Within r2SCAN, In2Zr3Sc3 (Pmmm) is found to have a log moment slope with log volume of 2.02 and a hydrostatic bulk modulus of 78.2 GPa.
Within r2SCAN, Hf2FeAl3 (R-3m) is found to have a log moment slope with log volume of 1.21 and a hydrostatic bulk modulus of 131 GPa.
Within r2SCAN+rVV10, SrBa2As (R3m) is found to have a log moment slope with log volume of -0.43 and a hydrostatic bulk modulus of 12.9 GPa.
Cr2CaP2 (I4/mmm) was studied in r2SCAN, where its log moment slope with log volume equals 0.70 and its hydrostatic bulk modulus equals 64.3 GPa.
Within r2SCAN, RuV2Ti2 (I4/mmm) is found to have a log moment slope with log volume of 3.24 and a hydrostatic bulk modulus of 147 GPa.
Sr3Fe2RhO9 (P4/mmm) was studied in r2SCAN+U, where its log moment slope with log volume equals 0.47 and its hydrostatic bulk modulus equals 161 GPa.
CoZr3 (Cmcm) was studied in r2SCAN, where its log moment slope with log volume equals 4.59 and its hydrostatic bulk modulus equals 99.2 GPa.
CoNdSb2 (P4/nmm) was studied in r2SCAN (remark: 4f moments left out), where its log moment slope with log volume equals 1.14 and its hydrostatic bulk modulus equals 73.0 GPa.
Within r2SCAN, GaMn4SiC2 (P-6m2) is found to have a log moment slope with log volume of 0.95 and a hydrostatic bulk modulus of 177 GPa.
Co4ZrHf2Si4 (Immm) was studied in r2SCAN, where its log moment slope with log volume equals 4.07 and its hydrostatic bulk modulus equals 185 GPa.
Within r2SCAN, Co2N (Pnnm) is found to have a log moment slope with log volume of 3.93 and a hydrostatic bulk modulus of 197 GPa.
Ga2CoTi6 (P-62m) was studied in r2SCAN, where its log moment slope with log volume equals 4.35 and its hydrostatic bulk modulus equals 126 GPa.